First-principles data

r²SCAN+rVV10 on rescaled r²SCAN geometries predicts that B at a vacancy trap on the N sublattice of Ta₂N (P3̄1m, no. 162) (most stable of the inequivalent N sites, B next to 6 Ta, N vacancy formation counted, B source B₂H₆ → H₂, removed N referenced to pure N) (remark: not checked against measurements) has a solution energy without ZPE correction of 1.45 eV and an E_sol incl. r2SCAN ZPE of 1.15 eV.
GGA-PBEsol predicts that the band of the scissor of CH2 bonded to C and Ga (2 modes per cell) at the reacting site after the step O-H* + GaEt3 → O-GaEt2* + C2H6 on hydroxylated (1̄11) face of monoclinic-phase HfO₂ with singly coordinated OH at 2.3 nm⁻² and bridging OH at 2.3 nm⁻² (in-plane cell area of 1.3 nm²) (remark: such values missed their lab check in r2SCAN+rVV10; the product may have lower forms) has a mean harmonic wavenumber weighted by IR intensity of 1374 cm^-1.
RPBE + transition-state theory with a kT/h prefactor gives a near-interface Ge dangling bond backed by three Ge, GeO₂ on Ge(001) (0.9 Å into the Ge from interface 1, total charge 0, reaction: Ge-H → bare Ge + H in a nearby bond) (remark: one path at one site in one model; not checked against measurements) a log10 of the ZPE-corrected forward rate constant in s⁻¹ at 125 °C of -7.2, a log10 of the ZPE-corrected forward rate constant in s⁻¹ at 400 °C of 1.2, a zero-point-corrected log10 of the reverse reaction rate in s⁻¹ at 125 °C of 5.3 and a zero-point-corrected log10 of the reverse reaction rate in s⁻¹ at 400 °C of 8.7.
PBE0-D3(BJ)/SMD//B3LYP-D4 predicts that the aqueous cleavage of the Si-N bond of Si(OPO(OH)2)(OH)2-NHSiH3 (a cluster model of nitride in phosphoric acid) by HF with HCl (associative mechanism, 3 additional explicit waters, preformed etchant complex at 1 mol/L) (remark: this method missed its lab check; ωB97M-V's Si-N barriers are far below those from measured etch rates) has a Δ‡G at 25 °C (greatest increase from the reactants or any preceding local minimum) of 22.3 kJ mol⁻¹ and a log10 of the Eyring rate constant per bond (s⁻¹) at 25 °C and 1 M preassociated etchant of 8.9.
r²SCAN predicts that the H interstitial (Hᵢ) in ZnTe (F4̄3m, no. 216) (M_tot = 0 μ_B at q = +1, M_tot = 1 μ_B at q = 0) (remark: one charge is never the lowest (negative U); such values missed their lab check) has a full width at half maximum of the emission band at 0 K for hole capture at charge 0 of 0.21 eV.
HSE06 gives a substitutional Pd impurity at the Zr site (PdZr) in m-ZrO₂ (charge +1, spin 1/2, about C1 symmetry, nucleus: Zr with 7 O at 2.03 to 2.39 Å, 2.39 Å from the atom with the most spin) (remark: hardly checked against measurements for such a metal; a lower, rearranged state exists; the isotropic part lacks core polarization) a b(⁹¹Zr) (axial hf coupling, A∥ = a + 2b) of 0.41 MHz.
HSE06 ΔSCF on r²SCAN geometries predicts that amorphous indium gallium zinc oxide with an atomic ratio of In:Ga:Zn = 2:1:2 (pristine) (remark: such values missed their lab check; a learned potential made the glass) has a Δ⟨EB(O 1s) − EB(Ga 2p)⟩ relative to crystalline β-Ga₂O₃, mean of 7 quenched samples of -0.35 eV, a Δ⟨BE(O 1s) − BE(Ga 2p)⟩ vs. crystalline β-Ga₂O₃, lowest of 7 quenched samples of -0.43 eV, a change in mean BE difference (O 1s minus Ga 2p) relative to crystalline β-Ga₂O₃, upper extreme of 7 quenched samples of -0.27 eV, a 1σ dispersion over 7 quenched configurations of the change in the site-averaged BE difference, O 1s minus Ga 2p of 0.05 eV, a Δ⟨BE(O 1s) − BE(In 3d)⟩ vs crystalline In₂O₃, mean of 7 quenched samples of 0.03 eV and a lowest value over 7 quenched samples of the change in the mean O 1s less In 3d binding-energy difference relative to crystalline In₂O₃ of -0.05 eV.
PBEsol on HSE06 geometries gives a defect pair of a substitutional Ge impurity at the Si site and a substitutional Mg impurity at the Si site (GeSi–MgSi) in alpha-quartz SiO₂ (charge -1, spin 1/2, about C1 symmetry, nucleus: O with 1 Si at 1.61 Å and 1 Mg at 1.92 Å, 2.57 Å from the atom with the most spin) (remark: HSE06, which gave the structure, may spread the hole too far) an a_iso(¹⁷O) of -22.4 MHz, an A_dip(¹⁷O) (A∥ = A_iso + 2A_dip) of -53.6 MHz, an oxygen-17 quadrupole coupling constant (QCC) of -4.93 MHz and a local spin population from Voronoi analysis of 0.358 electrons.
r²SCAN with half a core hole predicts that an O atom (neighbours Ga at 1.86 Å (which has 4 O), Ga at 1.88 Å (5 O), Ga at 2.20 Å (5 O)) in non-crystalline In-Ga oxide of metal composition In:Ga = 1:5 (melt-quench model no. 8, without defects, 1 eV smearing, energy calibration from the experimental ZnO peak position) (remark: not checked against measurements; a learned potential made the glass) has an oxygen K-edge photoabsorption cross section at peak 1 of 3 of 1.58 Mb, an oxygen K-edge photoabsorption cross section at peak 2 of 3 of 0.92 Mb and an O K-edge absorption cross section at the 3rd of 3 peaks of 0.57 Mb.
HSE06 ΔSCF on r²SCAN geometries predicts that an In atom (with a share of the trapped electrons; neighbours O at 2.11, 2.15, 2.15 and 2.21 Å; nearest metal In at 2.86 Å; 3.98 Å from the defect) at interstitial H (charge -1; as a hydroxyl; nearest metals In at 2.5 Å, In at 2.6 Å, In at 2.8 Å, In at 3.0 Å and In at 3.3 Å) in amorphous In-Ga oxide (In:Ga = 3:1) (remark: not checked against measurements; a learned potential made the glass; it may ionize in a larger cell; metals trap two of the electrons, and in HSE06 such forms are almost never as stable as charge +1; without the cell's charged background, about 0.2 eV higher per unit of positive charge) has a ΔEB(In 3d) with respect to the pristine-film In average of -0.28 eV.
r²SCAN-D4//ωB97X-D3(BJ) predicts that the reactant complex of the gas-phase ligand exchange NbH3Cp2 + Al(CH3)3 → NbH3(CH3)Cp + Al(CH3)2Cp (in the singlet electronic state) (remark: not checked against measurements) has a H − H(separated reactants) at 298 K of -68.3 kJ mol⁻¹.
TASK predicts that hydrogen interstitial near the interface between monoclinic HfO₂(001) and amorphous SiO₂ (0.2 Å inside a-SiO₂ from interface 2, coordinated by 1 O (q = +2) or by 1 Hf and 1 Si (q = -1)) (remark: one site in one model; one charge is only metastable; the same calculation in HSE06 missed its lab check) has an ε(+2/+1) − E_VBM (monoclinic HfO₂) of -0.58 eV.
transition-state theory on r²SCAN+rVV10 gives the reaction In-O + H2S → In-SH + H-O of one molecule with one In-O bond in In₂O₃ (amorphous) (one representative bond of length 2.1 Å between the attacked In (bound to 5 O) and the departing O (bound to 4 In, at 99°, 106° and 126° to the bond)) (remark: not checked against measurements; a learned potential made the glass; other bonds change too; may be several orders of magnitude too high; the search is unsure in glasses with a metal; no tunnelling or back reaction) a log10(k/s⁻¹) at 25 °C, with the molecule already next to the bond of 10.9.
r²SCAN ΔSCF on r²SCAN+rVV10 geometries predicts that an N atom (in C11H24N3Zr; bonded to H, 2 C and Zr) of reacted ZrCp(NMe2)3 (turned into C11H24N3Zr (with H from the slab, on O)) on β-Si3N4(0001) with 6.0 OH and 6.0 NH per nm² (coverage 0.67 per nm²) (remark: its lab check passed, but had no case like this; the surface is metastable, as it has a lower form; other products may be lower) has an EB(N 1s) (adsorbate-free surface E_vac = 0, calibrated to one experimental line) of 405.12 eV, a N 1s chemical shift referenced to the substrate's own N 1s line of 2.29 eV, a N 1s CLS in the initial-state approximation, relative to the substrate peak of 1.46 eV and a final-state term of ΔEB(N 1s) relative to the substrate peak of 0.83 eV.
r²SCAN+rVV10 gives a free-standing (11-20) film of 10 cation layers cut from wurtzite (P63mc) ZnO (with 1 × (O replaced by 2 Cl) on each face per 29 Å² cell) (remark: not checked against measurements; the k-mesh can miss a band edge) a mean electron affinity χ of the two faces, referenced to the bulk conduction band minimum of 5.34 eV.
HSE06+D3(BJ) gives the H interstitial near the amorphous Al₂O₃/monolayer WSe₂ interface (0.4 Å into the monolayer WSe2 from interface 2, bonded to 1 O at charge +1, bonded to 1 Al at charge -1, Fermi level at the VBM of monolayer WSe2, against H2 molecules) (remark: one site in one model; its depth differs with its charge; not checked against measurements) an E_f (q = +1) of -0.63 eV.
PBE0-D3(BJ)//ωB97X-D3(BJ) predicts that the gas-phase dissociative ionization e⁻ + MgCp(SiH3) → Mg(SiH3) + Cp⁺ + 2 e⁻ (remark: not checked against measurements) has a thermochemical onset at 0 K of 11.76 eV.
r²SCAN ΔSCF gives an O atom (neighbours In at 2.06 Å (which has 5 O), In at 2.15 Å (6 O), In at 2.20 Å (6 O), In at 2.36 Å (6 O)) in non-crystalline In-Ga oxide of metal composition In:Ga = 2:1 (sample 3, generated by quenching, no defect introduced) (remark: not checked against measurements; a learned potential made the glass) a ΔEB(O 1s) with respect to the pristine-film O average of 0.28 eV.
LAK on r²SCAN geometries gives a Ga atom (bonded to 4 O; 2.43 Å from the defect) at interstitial H (charge -1; as a hydroxyl; nearest metals Ga at 2.4 Å, Zn at 2.5 Å, Zn at 2.6 Å, Zn at 2.6 Å and Ga at 2.7 Å) in amorphous Ga-Zn oxide (Ga:Zn = 2:1) (remark: such values missed their lab check; a learned potential made the glass; metals trap two of the electrons; includes a lasting rearrangement of the glass) a ⁷¹Ga QCC (C_Q) of 12.2 MHz.
DLPNO-CCSD(T)/CBS//B3LYP-D4 plus ωB97M-V/SMD solvation gives OH⁻-mediated Si–O bond scission in aqueous SiH(CH₃)₂-OSiH₃ (a molecular model of a silylated oxide or low-dielectric-constant film) (associative attack at 1 molar etchant, with 3 more water molecules included explicitly) (remark: this method missed its lab check) a Δ‡G at 25 °C (greatest increase from the reactants or any preceding local minimum) of 61.3 kJ mol⁻¹ and a log10 of the per-bond transition state theory rate in s⁻¹ at 25 °C in 1 M etchant of 2.1.
r²SCAN+rVV10 gives Sr/Ti co-doped zinc-blende AlN (12.5% Sr and 12.5% Ti, as fractions of cation sites) (zero stress, one Al₃₆Sr₆Ti₆N₄₈ special quasirandom structure (SQS)) an ECN(Al) of 3.9, a mean bond length around Al of 1.911 Å, an ECN(Ti) of 3.9, a mean bond length around Ti of 1.925 Å, an ECN(Sr) of 4.0 and a mean bond length around Sr of 2.372 Å.
RPBE + transition-state theory with r²SCAN vibrations gives Al₆Re (Cmcm, no. 63) (off-stoichiometric, +0.2 at.% Al) (remark: the same calculation in r2SCAN missed its lab check on diffusion in compounds; a lower path may exist; may not be converged with the cell's size) a diffusion activation energy Q in the a direction at 300 °C for net transport of entire formula units (not tracer diffusion) of 4.01 eV, a log10[Df.u. (cm² s⁻¹)] for net mass transport, not tracer diffusion, at 100 °C, ∥ a of -55.6, a log10[Df.u. (cm² s⁻¹)] for net mass transport, not tracer diffusion, at 300 °C, ∥ a of -36.7 and a log10[Df.u. (cm² s⁻¹)] for net mass transport, not tracer diffusion, at 400 °C, ∥ a of -31.4.
HISS predicts that Mo on Al's site in α-Al2O3 (R-3c) (net spin 2 μB at charge +1 and 3 μB at charge 0) (remark: such values missed their lab check) has a vertical transition energy for radiative electron capture, initial charge state +1 of 4.37 eV, a Franck-Condon photoionization energy for electron release from charge 0 of 6.70 eV, a vertical emission energy for recombination of a valence band hole with the defect in charge state 0 of 2.74 eV and a vertical absorption energy for exciting a valence band electron to the defect at charge +1 of 5.08 eV.
optB88-vdW//rev-vdW-DF2 gives H₂O adsorbed on Rh(211) already carrying 7.5 O adatoms per square nanometre (in-plane cell area 1.07 nm²) (remark: the same calculation in rev-vdW-DF2 missed its lab check on clean surfaces) an adsorption energy E_ads (negative = bound) of -0.55 eV and a change in E_ads with respect to the pristine surface (positive = less strongly bound) of 0.11 eV.
r²SCAN gives an In atom (bonded to 6 O; 3.81 Å from the defect) at an O vacancy with one H 4.2 Å away (charge +1; as H on metal; the missing O was bonded to 3 In and 1 Zn; the metals nearest to the vacant site are In at 2.0 Å, In at 2.3 Å, In at 2.5 Å, Zn at 2.6 Å and Zn at 2.6 Å) in amorphous In-Zn oxide (In:Zn = 1:1) (remark: not checked against measurements; a learned potential made the glass; without the cell's charged background, about 0.2 eV higher per unit of positive charge; with the core hole its sign may differ) an In 1s XPS binding energy shift (initial-state approximation) referenced to the mean of all In sites in the defect-free film of -0.64 eV and an In 1s binding energy shift in the initial-state approximation, relative to the same atom without the defect of -0.01 eV.
RPBE//rev-vdW-DF2 gives a NbBr₅ adsorbate on Si-terminated NbSi₂(101̄2) bearing 5.2 I atoms nm⁻² (in-plane cell area 1.53 nm²) (remark: the same calculation in rev-vdW-DF2 missed its lab check on clean surfaces; an adsorbed state may be short-lived) an adsorption energy E_ads (negative = bound) of 0.24 eV.
r²SCAN-D4/SMD//B3LYP-D4 predicts that the aqueous reaction H2O2 + H4O4Si2 (SMILES O[Si]1(O)O[SiH2]O1) → Si(OH)2(OOH)(OSiH2OH) (undissociated species, c = 1 mol/L, pure H2O as implicit solvent only) (remark: checked against only a few measurements) has a reaction Gibbs energy ΔrG at 25 °C of -62.5 kJ mol⁻¹.
rev-vdW-DF2 gives AlCl₃ on the Al/Sc-terminated (111) surface of Al₃Sc at an initial N(CH₃)₂ coverage of 4.3 nm⁻² (in-plane cell area 1.16 nm²) (remark: this method missed its lab check on clean surfaces; the layer rearranges into a higher form than its reference, and a lower one may exist; it binds differently on the clean surface) a change in E_ads with respect to the pristine surface (positive = less strongly bound) of 0.52 eV.
HSE06 predicts that a defect pair of a substitutional Ga impurity at the Mg site and a substitutional Sc impurity at the Mg site (GaMg–ScMg) in rock-salt MgO (charge-state-specific ground-state geometry) (remark: the pair may not be bound; not checked against measurements) has a ΔEf (q = +2, EF = E_VBM) at a hydrostatic volume change ΔV/V0 = -1.5% of 87 meV, a ΔEf (q = +2, EF = E_VBM) at a hydrostatic volume change ΔV/V0 = +1.5% of -81 meV, a change in defect formation energy at -2% biaxial strain in the (001) plane, most favorable orientation, charge state +2, Fermi level at the VBM of 263 meV, a change in defect formation energy at +2% biaxial strain in the (001) plane, most favorable orientation, charge state +2, Fermi level at the VBM of -99 meV, a change in defect formation energy at -1% strain under uniaxial stress along [110] for charge state +2, most favorable orientation, Fermi level at the VBM of 102 meV and a change in defect formation energy at +1% strain under uniaxial stress along [110] for charge state +2, most favorable orientation, Fermi level at the VBM of 51 meV.
ωB97M-V/SMD//B3LYP-D4 gives hydrolytic Si–N scission by the acid H₃O⁺(aq) in a Si(NH₂)₃-NH₂ cluster representing silicon nitride (+1 explicit H2O, [etchant] = 1 M, associative route) (remark: this method missed its lab check; with so few waters the separated reactants lie too high, so the etchant seems too reactive) a ΔG(separated reactants → reactant complex) at 25 °C of -49.9 kJ mol⁻¹, a Gibbs energy of activation Δ‡G for TS1 measured from the isolated reactants (formation of the Si-O bond, 25 °C) of -26.7 kJ mol⁻¹, a Gibbs free energy of the first intermediate (adduct) relative to the separated reactants at 25 °C of -32.9 kJ mol⁻¹, a Gibbs free energy of TS2 (2 H transfers) relative to the separated reactants at 25 °C of -17.6 kJ mol⁻¹, a ΔG(IM2) relative to isolated reactants (adduct, T = 25 °C) of -113.0 kJ mol⁻¹ and a G(TS3, Si-N breaking) − ΣG(isolated reactants) at 25 °C of -80.4 kJ mol⁻¹.
ωB97M-V//ωB97X-D3(BJ) predicts that the Al(C₂H₄)(C₂H₅)₂ + HBr abstraction channel of the gas-phase Br + Al(C₂H₅)₃ reaction has an Eckart-barrier tunneling enhancement factor at the highest saddle point at 100 °C of 1, an Eckart-barrier tunneling enhancement factor at the highest saddle point at 200 °C of 1, an Eckart-barrier tunneling enhancement factor at the highest saddle point at 300 °C of 1 and an Eckart-barrier tunneling enhancement factor at the highest saddle point at 400 °C of 1.
HSE06 on r²SCAN geometries gives 3C-SiC:Se (F-43m, 1.56% of C sites, [Se] = 7.6×10²⁰ cm⁻³) (neutral dopants arranged periodically, fixed undoped r2SCAN cell, without spin-orbit interaction) (remark: not checked against measurements) a relative band velocity at EF (doped/undoped, with the dopant-array band-folding correction) of 1.03, an unfolded spectral weight at the Fermi level of 77 %, a selenium admixture in the band at the Fermi energy of 2.9 % and a host band weight on the substitution site before doping (at the Fermi surface) of 0.4 %.